Computed values

crystal & theory & remark & result \\
\hline
Cd$_{x}$Mg$_{1-x}$S (x = 0.125)/magnesium sulfide heterostructure, coherently strained to (001)-oriented ZnSe & HSE06+SOC & - & conduction band step from Cd$_{0.125}$Mg$_{0.875}$S to MgS 0.297 eV; valence band step from MgS to Cd$_{0.125}$Mg$_{0.875}$S 0.193 eV; calculated band gap of Cd$_{0.125}$Mg$_{0.875}$S 4.050 eV; calculated band gap of MgS 4.539 eV \\
P63/mmc PtSb(10-10) on Pnma SrSnO3(001) & r2SCAN+rVV10 with HSE06 band edges & this method failed a lab check: a barrier's change between two metals on one substrate & φ$_{Bn}$ 0.62 eV; φ$_{Bp}$ 2.96 eV \\